First-principles data

At the LDA level, the (100) surface of Ag5Cl3Br2 [Immm] (5.9 Å film) (remark: doubtful: it includes the strain energy of another functional's geometry) shows a surface energy γ of 0.58 J m⁻².
According to rev-vdW-DF2+U, O3RuTi [R3c] has an electron band mass of 1.82 m0.
According to PBEsol, C2GeSi2Sn (11-20) [P3m1] (5.2 Å slab) has a mean nearest-neighbor separation of 1.969 angstrom, a separation of the film's two opposite outermost atomic planes of 4.840 angstrom and a minimum distance between any two atoms of 1.652 angstrom.
According to LDA, InSn [Pm-3m] (remark: doubtful) has a N(E) within ~0.4 eV of EF of 0.416 states/eV per atom.
At the PBE level, CaO6SrTi2 [I-42m] shows a heat of formation of -3.13 eV atom⁻¹.
According to PBEsol, AlO3Y [R32] has a heat of formation of -3.19 eV atom⁻¹. When AlO3Y (perovskite, Pnma) is measured, the formation enthalpy is -1813.4 kJ/mol (298 K).
At the LDA level, Ge-site Ga (GaGe) in GeNa2O3 [Cmc21] (1 out of 6) shows a total magnetic moment per cell of 1 μB and a largest on-site spin moment of 0.364 μB.
According to PBEsol, Ga2Li3 (0001) [R-3m] (13.8 Å slab) has a WF of 4.35 eV.
According to EAM (force field), FeMo2 (11-20) [P-3m1] (8.7 Å slab) has a surface energy γ of 2.00 J m⁻².
At the PBEsol level, N2TiZr (10-10) [R-3m] (4.5 Å slab) shows a mean nearest-neighbor separation of 1.993 angstrom, a separation of the film's two opposite outermost atomic planes of 3.396 angstrom and a minimum distance between any two atoms of 1.893 angstrom.
At the PBEsol level, Ge-site P (PGe) (next to 4 Ge) in Ge3Si [P63mc] (1 out of 24) shows an energy of substitution of 0.36 eV.
At the PET-OMat-S (machine-learned potential) level, Hf-site vanadium in HfMo4Zr [F-43m] (1 out of 4) shows an energy of substitution of 1.57 eV.
According to HSE03, a film with its surfaces parallel to the (100) planes of AlLi2O4V (around 10 Å in thickness, indices relative to the ordered structure's axes, outermost V exchanged for Co) has a CBM depth below vacuum of 3.87 eV.
At the SCAN level, ClMg8O11Zn4 [P3m1] (remark: doubtful) shows a largest on-site spin moment of 0.016 μB.
According to PBE, the (110) surface of GeSiO4 [I41md] (4.4 Å film) has an IP of 8.66 eV.
According to r²SCAN, As-site Sn (SnAs) (site 1 of 2) in As3Cu8Sb [Amm2] (1 out of 6) (remark: doubtful: it includes the strain energy of another functional's geometry) has an energy of substitution of 0.19 eV.